Calculated properties

Q: What does DFT-HSE06 give for the Hf_Y defect (10-fold site) in rhombohedral Y3Pd2 (space group #148) (1 of 18 replaced)?
A: The substitution energy E_sub is 0.80 eV.

Task: estimate the BEEF-vdW result for the (101) surface of LuAg4 (space group I4/m) (10.5 Å film) (remark: doubtful: it includes the strain energy of another functional's geometry).
Answer: surface energy γ 1.14 J/m^2

Task: estimate the DFT-PBEsol result for triclinic GaBiS2 (space group #2).
Answer: mean atomic volume 22.2 Å³/atom

Q: What does r²SCAN+rVV10 give for monoclinic ScSbSe2S (space group #6)?
A: The harmonic mean of the directional hole effective masses is 0.592 m₀ and the ΔE_mix vs. P21/m ScSbSe3 and P21/m ScSbS3 is 5.892 meV per atom.